Compound  Symmetry  System  Method  Remark  Result
amorphous In-Zn oxide (In:Zn = 1:5)  -  O atom (bonded to 1 In and 3 Zn; 2.31 Å from the defect) at an O vacancy with one H 2.3 Å away (charge -1; as H on metal; the missing O was bonded to 1 In and 4 Zn; the metals nearest to the vacant site are Zn at 1.5 Å, Zn at 1.7 Å, Zn at 2.0 Å, Zn at 2.4 Å and In at 2.4 Å)  HSE06 on r²SCAN geometries  such values missed their lab check; a learned potential made the glass; it may ionize in a larger cell; metals trap two of the electrons, and in HSE06 such forms are almost never as stable as charge +1  ¹⁷O QCC (C_Q) 2.43 MHz
Si  -  B substitutional complexed with Ni in an interstitial position (B_Si–Ni_i), charge 0, spin 1/2, about Cs symmetry, nucleus: Si with 1 B at 2.17 Å, 3 Si at 2.38 to 2.42 Å and 1 Ni at 2.54 Å, 2.54 Å from the atom with the most spin  DD-PBE0 on HSE06 geometries  another electronic state than HSE06's  integrated spin magnetization in the atom's Voronoi volume 0.019 electrons
NbB2 (niobium boride)  P6/mmm  F trapped at a vacancy of B  DFT-r2SCAN  not checked against measurements; the real crystal is probably full of vacancies, unlike this ideal one  base-10 logarithm of the number of vacancies per host atom needed to bind half of the fluorine atoms at 100 °C -31.0; base-10 logarithm of the number of vacancies per host atom needed to bind half of the fluorine atoms at 400 °C -17.6; base-10 logarithm of the number of vacancies per host atom needed to bind half of the fluorine atoms at 800 °C -11.4
α-cristobalite SiO2(101) with 4.9 single silanols per nm²  -  N atom (in a molecule with no bond to the surface; bonded to 2 H and C; accepting an H bond from O) of intact adsorbed ethylenediamine, coverage 0.61 per nm²  PBEsol ΔSCF on r²SCAN+rVV10 geometries  not checked against measurements  core-level N 1s binding-energy shift (relative to N bonded to 2 H and C in gaseous ethylenediamine, a mean over 2 such atoms) 1.10 eV